According to DFT-r2SCAN, the F–Si complex (Fᵢ–Si_Ge) in germanium (in its lowest form at each charge) has a relaxation volume in charge state +1 with the Fermi level at the valence band maximum of 15.5 Å3, a relaxation volume at charge +1, Fermi level at the bottom of the conduction band of 22.9 Å3, a dE_f/dε_∥ ((001) biaxial strain, tension positive, charge state +1, EF = E_VBM) of -90 meV/%, a dE_f/dε for uniaxial stress ∥ [110] (ε > 0 in tension, q = +1, EF = E_VBM, min. over orientations) of -84 meV/% and a maximum strain derivative of the defect formation energy over orientations, uniaxial tension along [110], charge state +1, Fermi level at the VBM of -4 meV/%.

According to HSE06 ΔSCF on r2SCAN+rVV10 geometries, a Hf atom (bonded to 4 Cl, and to 2 O of the surface) of intact adsorbed HfCl4 on hydroxylated anatase TiO₂(001) surface (4.7 terminal OH/nm²) (coverage 0.78 per nm²) (remark: not checked against measurements; the real surface's full reconstruction is left out; less sure for a transition metal in a compound) has a hafnium 4f7/2 core-electron binding energy shift (ΔCEBE) from Hf bonded to 4 Cl in gaseous HfCl₄ of -1.26 eV.